First-principles data

| formula | symmetry | case | method | remark | result |
|---|---|---|---|---|---|
| ordered Mg0.125Zn0.875Se | No. 216 | substitutional Sb on the Zn site (SbZn), chemically ordered alloy, 4b site, 4 Se neighbors, mean bond length 2.47 Å | hybrid DFT (HSE06) | - | max. stable charge state q 2 e |
| orthorhombic Sb2Se3 | No. 62 | substitutional Sr on the Sb site (SrSb), Wyckoff 4c, CN = 6 (Se), d_avg = 2.95 Å | r2SCAN+rVV10 with HSE06 band edges | this method missed its lab check | max. stable charge state q 1 e; minimum stable charge state -1 e |
| ordered PbZr0.5Ti0.5O3 | No. 160 | interstitial Cr atom (Cr_{i}) | hybrid DFT (HSE06) | a lower state may be missing; a further charge may be stable; a charge may not be stable; this method missed its lab check | max. stable charge state q 5 e |
| zinc-blende ZnS | No. 216 | interstitial Ag atom (Ag_{i}) | r2SCAN with HSE06 band edges | a lower state may be missing; a further charge may be stable | max. stable charge state q 1 e; minimum stable charge state -1 e |
| zinc-blende ZnSe | F-43m | interstitial Au | hybrid DFT (HSE06) | a lower state may be missing; a further charge may be stable; this method missed its lab check | max. stable charge state q 1 e; minimum stable charge state 0.00 e |
| InSb-I | - | substitutional Pb on the In site (PbIn) | hybrid DFT (HSE06) | this method missed its lab check | max. stable charge state q 1 e; minimum stable charge state 0.00 e |
| CuAu-ordered Ga0.5Al0.5As | - | substitutional Re on the Al site (ReAl), alloy with an ordered atomic arrangement | r2SCAN with HSE06 band edges | a charge may not be stable | max. stable charge state q 2 e; minimum stable charge state -1 e |
| α-TeO2 | No. 92 | substitutional Mn on the Te site (MnTe) | r2SCAN with HSE06 band edges | a further charge may be stable; this method missed its lab check | max. stable charge state q 3 e; minimum stable charge state -2 e |
| BiSbTe3 | No. 10 | substitutional Br on the Te site (BrTe), ordered-alloy host, Wyckoff position 1e, coordinated by 2 Sb and 4 Bi (mean bond length 3.23 Å) | hybrid DFT (HSE06) | a further charge may be stable; this method missed its lab check | max. stable charge state q 1 e; minimum stable charge state 0.00 e |
| HfSiO4 | No. 141 | interstitial Ag atom (Ag_{i}) | r2SCAN with HSE06 band edges | a lower state may be missing; the carriers may be the host's own; a charge may not be stable; a further charge may be stable | max. stable charge state q 3 e |
| paraguanajuatite (Bi2Se3) | - | interstitial B atom (B_{i}) | r2SCAN+rVV10 with HSE06 band edges | a lower state may be missing; this method missed its lab check | max. stable charge state q 3 e; minimum stable charge state 0.00 e |
| ordered Ga0.125Al0.875N | No. 8 | substitutional Er on the Al site (ErAl), atomically ordered alloy, substitution at the 2a Wyckoff site, 4 neighbouring N atoms, average site–N distance 1.90 Å | r2SCAN with HSE06 band edges | a further charge may be stable | max. stable charge state q 1 e; minimum stable charge state 0.00 e |
| MgZnO2 | Pmc21 | interstitial Na, an ordered alloy | DD-RSH-CAM | a lower state may be missing; this method missed its lab check | max. stable charge state q 1 e; minimum stable charge state 0.00 e |
| ordered Ga0.75Al0.25P | No. 215 | interstitial Ni atom (Ni_{i}), alloy with an ordered atomic arrangement | hybrid DFT (HSE06) | a lower state may be missing; this method missed its lab check | max. stable charge state q 1 e; minimum stable charge state 0.00 e |
| ordered Mg0.75Cd0.25Te | No. 215 | interstitial W atom (W_{i}), alloy with an ordered atomic arrangement | DD-RSH-CAM | a lower state may be missing; a further charge may be stable; this method missed its lab check | max. stable charge state q 3 e; minimum stable charge state 0.00 e |
| ordered Mg0.5Zn0.5Se | No. 115 | substitutional As on the Zn site (AsZn), alloy with an ordered atomic arrangement | hybrid DFT (HSE06) | - | max. stable charge state q 2 e; minimum stable charge state -1 e |